Computed values

## aqueous [HfCl4(OH)2]²⁻, octahedral, singlet
B3LYP-D4/C-PCM with 12 explicit outer waters results
⟨d(Hf–Cl)⟩: 2.580 Å
mean Hf–O(hydroxido) bond length: 1.991 Å
number of solute–outer water hydrogen bonds with the solute as donor: 2
number of H-bonds accepted from outer-shell waters: 9

## [HfCl3(OH)2(H2O)]⁻ dissolved in water, singlet with an octahedral ligand arrangement
B3LYP-D4/C-PCM with 12 explicit outer waters results
⟨d(Hf–Cl)⟩: 2.547 Å
mean Hf–O(hydroxido) bond length: 2.014 Å
mean hafnium–oxygen distance for inner-sphere water ligands: 2.221 Å
number of solute–outer water hydrogen bonds with the solute as donor: 3
number of H-bonds accepted from outer-shell waters: 7

## HfCl2(H2O)5²⁺ (aq), pentagonal bipyramid, 2S+1 = 1
B3LYP-D4/C-PCM with 12 explicit outer waters results
⟨d(Hf–Cl)⟩: 2.519 Å
mean hafnium–oxygen distance for inner-sphere water ligands: 2.196 Å
number of solute–outer water hydrogen bonds with the solute as donor: 9
number of H-bonds accepted from outer-shell waters: 1